At the DFT-r2SCAN level, InCa in Pm-3m, cubic (+1% uniaxial deformation along [111]) shows a DOS within ~0.2 eV of E_F of 0.446 states/eV per atom, an average electron speed at the Fermi level of 9.594 10⁵ m/s, a strain energy of 0.664 meV atom⁻¹ and a tension-positive uniaxial stress of 0.813 GPa.